DFT results

| formula | theory | remark | reaction energy (each species adsorbed separately) [eV] |
|---|---|---|---|
| elementary step *PH → *H + *P on the Si-terminated (110) surface of Mo5Si3 | r2SCAN+rVV10//rev-vdW-DF2 | not checked against measurements | -0.67 |